Within r2SCAN+rVV10, the etch step *ZnF + *O + HF(g) + H2O(g) → *ZnF-F + *O-H + H2O(g), where F is shared with Zn and Zn (HF splitting its H-F bond over ZnF and O, with H2O as the proton's relay) on fluorinated wurtzite ZnO(10-10), with 11.9 F per nm² (at a site with one Zn that starts bonded to O at 1.88, O at 1.93, O at 1.99 and F at 2.05 Å, 1.34 nm² cell) (remark: the surface is metastable, as it has a lower form) is found to have an interatomic distance between the newly bonded Zn and F atoms in the product of 2.06 Å and an interatomic distance between the newly bonded O and H atoms in the product of 0.97 Å.